First-principles data

Task: estimate the kinetic Monte Carlo on the mean of r2SCAN and BEEF-vdW result for oxygen adsorbed on a single atomic layer of palladium on gold (111) after a dose of 300 langmuir of O2 at 600 kelvin.
Answer: θO 0.23 ML

Task: estimate the kinetic Monte Carlo on BEEF-vdW (VASP) result for O/Ni(111) after exposure to 30 L of O2 at 200 K.
Answer: θO 0.23 ML

Task: estimate the kinetic Monte Carlo on the mean of r2SCAN and BEEF-vdW result for O/Ir(111) after exposure to 100 L of O2 at 300 K (remark: a bulk oxide is more stable).
Answer: θO 0.53 ML

Task: estimate the kinetic Monte Carlo on BEEF-vdW (VASP) result for oxygen on a monolayer of Rh on Ru(0001), after 10 L of O2 at 450 K.
Answer: θO 0.33 ML